DFT results

crystal & system & functional & remark & maximum guest harmonic frequency in the frozen-host approximation [1/cm] & 2nd highest harmonic normal-mode frequency of the gas species with the glass network fixed [1/cm] & rigid-host harmonic frequency ω of guest mode 3 (in descending order of frequency) [1/cm] & harmonic vibrational frequency of the guest's 4th highest mode with the glass atoms frozen [1/cm] & harmonic vibrational frequency of the guest's 5th highest mode with the glass atoms frozen [1/cm] & harmonic vibrational frequency of the guest's 6th highest mode with the glass atoms frozen [1/cm] \\
\hline
a-SiO₂ with a low mass density & one NH3 molecule, guest stationary in the most stable position of one cell, its centre 2.39 Å from the nearest atom of the empty glass, nearest guest–host pair N–Si at 1.98 Å & r2SCAN+rVV10 & the glass is a bond-switching model & 3540 & 3530 & 3430 & 1640 & 1630 & 1330 \\